Simulation summary

Task: estimate the PBEsol result for a (010)-oriented surface of orthorhombic ordered Al0.5Ga0.5P0.5As0.5 (Pmc21) (6.8 Å thin film).
Answer: mean distance to the nearest neighbour 2.373 Å, distance between the film's outermost nuclei 5.028 Å and shortest distance between two atoms 2.352 Å

Task: estimate the LDA result for orthorhombic Ir3Ru (Imm2) (remark: doubtful: it includes the strain energy of another functional's geometry).
Answer: energy of mixing from Ru and Ir in the P63/mmc structure -52.28 meV/atom

Task: estimate the HSE06 result for a (110)-oriented surface of half-Heusler ScPdSb (F-43m) (6.7 Å thin film) (remark: doubtful: the step to a band edge, which was taken from another method's bands, may not hold here).
Answer: work function 3.95 eV

Task: estimate the PBE result for the (10-10) surface of K3BrI2 (P-3m1) (17.2 Å film).
Answer: electron affinity 1.47 eV